First-principles data

Within r2SCAN meta-GGA, the (01-12) surface of delafossite LaCuO2 in R-3m is found to have an ionization potential of 4.11 eV.

Within r2SCAN+rVV10, the (010) face of strontium calcium arsenide Sr2CaAs2 in Ibam is found to have an ionization potential of 3.78 eV.

Within r2SCAN+rVV10, the (010) face of magnesium mercury telluride Mg2HgTe3 in Cc is found to have an ionization potential of 5.86 eV.

Within r2SCAN meta-GGA, the (112) face of gallium tin telluride Ga2SnTe in P-4m2 is found to have an ionization potential of 4.67 eV.

Within r2SCAN meta-GGA, the (010) surface of IrSbS in Pca21 is found to have an ionization potential of 5.52 eV.

The (100) face of mercury beryllium telluride Hg3BeTe4 in P-43m was studied in r2SCAN meta-GGA, where its ionization potential equals 5.21 eV.

The (0001) surface of BaSrV4N8 in P-31m was studied in r2SCAN meta-GGA, where its ionization potential equals 3.79 eV.

Within r2SCAN+rVV10, the (001) face of Ag2HgSiTe4 in I-42m is found to have an ionization potential of 4.92 eV.